{"compound": "K2Li2Th3P4", "space_group": "P-3m1", "method": "r2SCAN+rVV10", "maximum phonon frequency ω_max at the Gamma point (no NAC) [cm-1]": 445, "frequency of the lowest-lying optical mode [cm-1]": 44, "in-phase vibration frequency of K and its periodic replicas [cm-1]": 76}
{"compound": "orthorhombic CrRb3N3", "space_group": "Cmcm", "method": "HSE06", "theoretical direct gap Eg^dir [eV]": 0.56}
{"compound": "VRhSi", "space_group": "Pnma", "method": "r2SCAN", "site magnetic moment (max.) [μ_B]": 1.74, "net magnetization [T]": 0.00, "absolute value of the spin polarization at EF [%]": 0.0, "E(lowest non-FM order) − E(FM) [meV per magnetic atom]": -95}
{"compound": "cubic Cs2SbF7", "space_group": "Fm-3m", "method": "PBEsol, on the structure from r2SCAN", "clamped-ion dielectric permittivity within GGA-PBEsol": 3.13}
{"compound": "hexagonal Ba2SbI", "space_group": "P63/mmc", "method": "r2SCAN+rVV10", "magnetization M [μB/atom]": 0.00}
{"compound": "TaWO5(ClO2)", "space_group": "P-1", "method": "r2SCAN+rVV10", "exfoliation energy per unit area [meV/Å^2]": 21.0}
{"compound": "trigonal Pt2LaCaSb2", "space_group": "P-3m1", "method": "r2SCAN", "magnetization M [μB/atom]": 0.00}
{"compound": "orthorhombic PtSi", "space_group": "Pnma", "method": "time-dependent LDA", "main peak position of the TDDFT energy-loss function [eV]": 22.6}